Calculated properties

DFT-HSE06 run on CdRh2In (space group Fm-3m) (remark: without LO-TO splitting) finished: maximum zone-center phonon frequency (no LO-TO splitting) = 190 cm^-1
DFT-r2SCAN run on ScAgSe2 (space group R-3m) (remark: without LO-TO splitting) finished: maximum zone-center phonon frequency (no LO-TO splitting) = 253 cm^-1
DFT-PBEsol run on Ca2SnGeSe4 (space group P2/m), -2.25% biaxial strain in the (001) plane (remark: without LO-TO splitting) finished: maximum zone-center phonon frequency (no LO-TO splitting) = 228 cm^-1
DFT-PBEsol run on hexagonal GaInO3 (remark: without LO-TO splitting) finished: maximum zone-center phonon frequency (no LO-TO splitting) = 650 cm^-1
vdW-DF-cx run on Pd2LaCaAs2 (space group P-3m1) (remark: without LO-TO splitting) finished: maximum zone-center phonon frequency (no LO-TO splitting) = 230 cm^-1
DFT-PBEsol run on Mg5SeTe4 (space group I-4m2) (remark: without LO-TO splitting) finished: maximum zone-center phonon frequency (no LO-TO splitting) = 289 cm^-1
DFT-r2SCAN run on Al3B2As5 (space group R3m), under biaxial strain of +1.2% in the (10-10) plane (remark: without LO-TO splitting) finished: maximum zone-center phonon frequency (no LO-TO splitting) = 649 cm^-1
PET-MAD-S 1.6 (machine-learned potential) run on V5Pt3 (space group P-4m2) (remark: without LO-TO splitting) finished: maximum zone-center phonon frequency (no LO-TO splitting) = 313 cm^-1
DFT-PBEsol run on NbTl3O4 (space group Imm2), pressurized to 4 GPa (remark: without LO-TO splitting) finished: maximum zone-center phonon frequency (no LO-TO splitting) = 837 cm^-1
DFT-r2SCAN run on Ca3Se2Te (space group P-3m1), pressurized to 1 GPa (remark: without LO-TO splitting) finished: maximum zone-center phonon frequency (no LO-TO splitting) = 252 cm^-1
PET-MAD-S 1.6 (machine-learned potential) run on ordered In0.4Sc0.6N (space group C2/m), at the lattice parameters of Y2Sc3N5 (remark: without LO-TO splitting) finished: maximum zone-center phonon frequency (no LO-TO splitting) = 551 cm^-1
DFT-r2SCAN run on Ni3Zn2Si (space group R-3m) (remark: without LO-TO splitting) finished: maximum zone-center phonon frequency (no LO-TO splitting) = 510 cm^-1
DFT-PBEsol run on calcium fluoroberyllate (CaBeF4) (space group I41/a), +1.8% [110]/[001] shear strain (remark: without LO-TO splitting) finished: maximum zone-center phonon frequency (no LO-TO splitting) = 769 cm^-1
MACE-MPA-0 (machine-learned potential) run on CuSrSi3 (space group I4mm) (remark: without LO-TO splitting) finished: maximum zone-center phonon frequency (no LO-TO splitting) = 313 cm^-1
DFT-PBEsol run on Cu2MgB2 (space group I4/mmm) (remark: without LO-TO splitting) finished: maximum zone-center phonon frequency (no LO-TO splitting) = 875 cm^-1
DFT-PBEsol run on OsFrF6 (space group R-3m) (remark: without LO-TO splitting) finished: maximum zone-center phonon frequency (no LO-TO splitting) = 663 cm^-1